When Rb3Mn4F12 (P4/mmm) (element: Rb, temperature: 800, vacancies: 0) is calculated with PET-OMat, by classical dynamics (remark: an upper limit), the log10 of the Rb tracer diffusivity D* (or its upper limit) from 800 K MD simulations of the pristine crystal with a universal ML force field is -7.65 cm²/s.